Calculations on initially bare Al(110), after adsorbing 1.1 F per nm² (0.90 nm² cell) with r2SCAN+rVV10 (remark: from a provisional projection) yield an ICOHP(F-Al), mean for added F bonded to 1 Al of -7.01 eV and an ICOBI bond index of the F–Al bonds, averaged over added F with Al coordination number 1 of 0.60.
Calculations on fluorinated α-Al2O3(0001), with 15.3 bridging F per nm², after replacing 0.7 O per nm² by 2 F each (1.37 nm² cell) with r2SCAN+rVV10 (remark: a rebuilt layer, which a real surface needn't reach; from a provisional projection) yield an avg. F-Al ICOHP (added F bonded to 3 Al, ≥1 of them over 0.6 Å above it) of -3.80 eV and a mean F–Al bond index ICOBI for added F located more than 0.6 Å below the topmost of its 3 bonded Al of 0.27.
With r2SCAN+rVV10, we obtain for initially bare AlN(10-10), after replacing 6.5 N per nm² by 3 F each (0.93 nm² cell) (remark: a rebuilt layer, which a real surface needn't reach; from a provisional projection) an ICOHP(F-Al), mean for added F bonded to 2 Al of -5.00 eV and an ICOBI bond index of the F–Al bonds, averaged over added F with Al coordination number 2 of 0.37.